tetragonal In3PBi2 (P4/mmm) | LAK | density of states within about 0.2 eV of the Fermi level 0.476 states/eV per atom
tetragonal CuAg (P4/mmm), +1% strain applied along the [100] axis | BEEF-vdW | density of states within about 0.2 eV of the Fermi level 0.295 states/eV per atom | energy relative to the unstrained cell 0.341 meV/atom | uniaxial stress, positive in tension 0.652 GPa
hexagonal Au5Pu (P6/mmm) | r²SCAN | density of states within about 0.2 eV of the Fermi level 0.984 states/eV per atom | spin polarisation near the Fermi level 63.65 % | largest spin moment on one atom 5.311 μB
cubic AlHg7 (Fm-3m) | r²SCAN | density of states within about 0.2 eV of the Fermi level 0.263 states/eV per atom
orthorhombic Cd4Pt (Ccce), using the PtSn4 cell parameters | WC | density of states within about 0.2 eV of the Fermi level 0.398 states/eV per atom
cubic PtRhMnMg (F-43m) | r²SCAN+rVV10 | density of states within about 0.2 eV of the Fermi level 0.343 states/eV per atom | mean Fermi velocity 6.282 10⁵ m/s | spin polarisation near the Fermi level 5.50 % | largest spin moment on one atom 4.026 μB
Ce3Ni2B2N3 (I4/mmm), +0.5% biaxial strain in the (001) plane | HISS | density of states within about 0.2 eV of the Fermi level 0.479 states/eV per atom
orthorhombic SnNb3C (Cmcm) | GGA-PBEsol | density of states within about 0.2 eV of the Fermi level 0.640 states/eV per atom
tetragonal Au4Rh4Zr (I4/mmm) | DFT-LDA | density of states within about 0.2 eV of the Fermi level 1.071 states/eV per atom
BaScCoO6 (P312) | GGA-PBEsol | density of states within about 0.2 eV of the Fermi level 0.581 states/eV per atom | spin polarisation near the Fermi level -99.76 % | largest spin moment on one atom 1.538 μB
trigonal Pd2CoTi2Si4 (P-3m1), using the Ti2CoNi2Si4 cell parameters | r²SCAN+rVV10 | density of states within about 0.2 eV of the Fermi level 0.533 states/eV per atom
face-centered cubic Au, +2.4% strain applied along the [110] axis | r²SCAN | density of states within about 0.2 eV of the Fermi level 0.270 states/eV per atom | mean Fermi velocity 14.28 10⁵ m/s
GdRu2GeC (Cmcm) | r²SCAN | density of states within about 0.2 eV of the Fermi level 0.498 states/eV per atom | spin polarisation near the Fermi level -0.18 % | largest spin moment on one atom 6.990 μB
tetragonal AlTlIr4Mn2 (P4/mmm) | GGA-PBEsol (remark: not the ground state) | density of states within about 0.2 eV of the Fermi level 0.577 states/eV per atom | spin polarisation near the Fermi level 36.14 % | largest spin moment on one atom 3.572 μB | orbital moment of the most magnetic element 0.076 μB | shear modulus (Hill average) 96.76 GPa | Young's modulus (Hill average) 253.8 GPa
tetragonal CuYSi (P4/nmm), 6 GPa | AM05 | density of states within about 0.2 eV of the Fermi level 0.412 states/eV per atom
trigonal Sn2PdNi2 (P3m1), (0001) biaxial strain, ε = +1.5% | DFT-LDA | density of states within about 0.2 eV of the Fermi level 0.463 states/eV per atom